{"formula": "hexagonal Ga6 Mg5", "sg": "#193", "xc": "DFT-r2SCAN", "EFG V_zz (Ga) [×10²¹ V/m²]": 4.96, "EFG asymmetry parameter η at the Ga site": 0.87, "size of the Ga NMR quadrupolar coupling C_Q [MHz]": 20.5, "max. NQR freq. (Ga) [MHz]": 11.5}